First-principles data

With LC-ωPBE, we obtain for a near-interface Si dangling bond with three C neighbours in SiO2 on the polar 4H-SiC surfaces (0.8 Å into the 4H-SiC from interface 1, the Si face, (0001), of 4H-SiC against SiO2, total charge 0, reaction: Si• + H2S → Si-SH + H) (remark: one path at one site in one model; more than one step, with one saddle converged; not checked against measurements) a transition-state energy, E_TS, with the bare neutral dangling bond and H2S in the gas phase as the energy zero of 2.52 eV.